Calculated properties

Ba2LaBiO6 in R-3, no. 148 / MACE-MPA-0+D3(BJ) (machine-learned potential) (remark: without LO-TO splitting) / maximum zone-center phonon frequency (no LO-TO splitting): 644 cm⁻¹
WMn4Al in F-43m, no. 216 / PBEsol (remark: without LO-TO splitting) / maximum zone-center phonon frequency (no LO-TO splitting): 405 cm⁻¹